Simulation summary

With LAK on r2SCAN geometries, we obtain for a Zn atom (bonded to 4 O; 3.52 Å from the defect) at an O vacancy (charge +2; the missing O was bonded to 1 In and 2 Ga; nearest metals In at 2.5 Å, Ga at 2.6 Å, Ga at 2.8 Å, Zn at 3.3 Å and Zn at 3.3 Å) in low-density amorphous InGaZnO4 (4.75 g/cm³) (remark: such values missed their lab check; a learned potential made the glass) a quadrupole coupling C_Q of ⁶⁷Zn of 46.2 MHz.